First-principles data

## NiRh₄Al₅ [P4/mmm]
r²SCAN results
interband ε2 at 0.5 eV: 28
interband ε2 at 0.75 eV: 42
interband ε2 at 1 eV: 27
interband ε2 at 1.25 eV: 21
interband ε2 at 1.5 eV: 18
interband ε2 at 2 eV: 13

## RhTi₃S₆ [R-3]
r²SCAN results
interband ε2 at 3 eV: 9.5
interband ε2 at 5 eV: 8.6

## Sc₃Ru [Pnma]
r²SCAN results
interband ε2 at 0.5 eV: 70
interband ε2 at 0.75 eV: 53
interband ε2 at 1 eV: 36
interband ε2 at 1.25 eV: 26
interband ε2 at 1.5 eV: 24
interband ε2 at 2 eV: 18

## HfAu₈Zn₂ [C2/m]
r²SCAN results
interband ε2 at 3 eV: 13
interband ε2 at 5 eV: 6.0

## ZrIr4Zn2Ge [P4/mmm]
r²SCAN results
interband ε2 at 3 eV: 20
interband ε2 at 5 eV: 13

## VNi₆Ge [P4/mmm]
r²SCAN results
interband ε2 at 0.5 eV: 47
interband ε2 at 0.75 eV: 68
interband ε2 at 1 eV: 61
interband ε2 at 1.25 eV: 65
interband ε2 at 1.5 eV: 57
interband ε2 at 2 eV: 34

## LaMg₄Ga₂ [Cmmm]
r²SCAN results
interband ε2 at 0.5 eV: 47
interband ε2 at 0.75 eV: 39
interband ε2 at 1 eV: 27
interband ε2 at 1.25 eV: 28
interband ε2 at 1.5 eV: 33
interband ε2 at 2 eV: 26

## LaGa4Al [Cmcm]
r²SCAN results
interband ε2 at 3 eV: 16
interband ε2 at 5 eV: 5.8

## Ti₂CN [R-3m]
r²SCAN results
interband ε2 at 3 eV: 12
interband ε2 at 5 eV: 9.4

## Y₂CuGe₃ [Fmmm]
r²SCAN results
interband ε2 at 3 eV: 14
interband ε2 at 5 eV: 9.3

## Zr₂AuZn [P4/mmm]
r²SCAN results
interband ε2 at 0.5 eV: 45
interband ε2 at 0.75 eV: 32
interband ε2 at 1 eV: 33
interband ε2 at 1.25 eV: 31
interband ε2 at 1.5 eV: 21
interband ε2 at 2 eV: 13

## ScZrPd₄Ga₂ [P-6m2]
r²SCAN results
interband ε2 at 0.5 eV: 76
interband ε2 at 0.75 eV: 32
interband ε2 at 1 eV: 22
interband ε2 at 1.25 eV: 15
interband ε2 at 1.5 eV: 12
interband ε2 at 2 eV: 8.4

## La₂NiPdAs₂ [P-6m2]
r²SCAN results
interband ε2 at 3 eV: 11
interband ε2 at 5 eV: 8.8

## HfPdGa [P-62c]
r²SCAN results
interband ε2 at 3 eV: 15
interband ε2 at 5 eV: 11

## ZnScTe [R-3m]
r2SCAN+rVV10 results
interband ε2 at 3 eV: 15
interband ε2 at 5 eV: 7.5

## Ba4AsI2Cl [P2/m]
r2SCAN+rVV10 results
interband ε2 at 0.5 eV: 13
interband ε2 at 0.75 eV: 6.7
interband ε2 at 1 eV: 2.6
interband ε2 at 1.25 eV: 1.4
interband ε2 at 1.5 eV: 0.87
interband ε2 at 2 eV: 0.69

## MgPdAuGa [F-43m]
r²SCAN results
interband ε2 at 3 eV: 13
interband ε2 at 5 eV: 5.2

## BaCaN [R3m]
r2SCAN+rVV10 results
interband ε2 at 3 eV: 8.2
interband ε2 at 5 eV: 4.1

## NiCu₃ [R-3m]
r²SCAN results
interband ε2 at 0.5 eV: 44
interband ε2 at 0.75 eV: 39
interband ε2 at 1 eV: 31
interband ε2 at 1.25 eV: 26
interband ε2 at 1.5 eV: 23
interband ε2 at 2 eV: 16

## Pt₃Cu₂In [Cmmm]
r²SCAN results
interband ε2 at 3 eV: 12
interband ε2 at 5 eV: 5.9

## Sc3Pd2Cu [P-3m1]
r²SCAN results
interband ε2 at 3 eV: 5.6
interband ε2 at 5 eV: 11

## V₂Ir₂Pd [P4/mbm]
r²SCAN results
interband ε2 at 0.5 eV: 75
interband ε2 at 0.75 eV: 70
interband ε2 at 1 eV: 39
interband ε2 at 1.25 eV: 32
interband ε2 at 1.5 eV: 31
interband ε2 at 2 eV: 34

## Sc₄NiAg₃ [P4/mmm]
r²SCAN results
interband ε2 at 3 eV: 9.2
interband ε2 at 5 eV: 6.2

## Sc₆HfZr₅ [C2/m]
r²SCAN results
interband ε2 at 0.5 eV: 73
interband ε2 at 0.75 eV: 47
interband ε2 at 1 eV: 38
interband ε2 at 1.25 eV: 31
interband ε2 at 1.5 eV: 25
interband ε2 at 2 eV: 14